According to PBEsol, InGa₂AlAs₄ (#82) (remark: without LO-TO splitting) has a top zone-centre optical mode of 339 cm-1.
According to PBEsol, WCu₅ (#189) (remark: without LO-TO splitting) has a top zone-centre optical mode of 245 cm-1.